Simulation summary

formula & symmetry & system & theory & strain-induced change in total energy [meV per atom] & applied uniaxial stress (σ > 0 for tension) [GPa] \\
\hline
ordered Sn$_{0.2}$Si$_{0.3}$Ge$_{0.5}$ & I$\bar{4}$m2 & -0.8% uniaxial strain along [110] & GFN1-xTB (tight binding) & 0.320 & -0.517 \\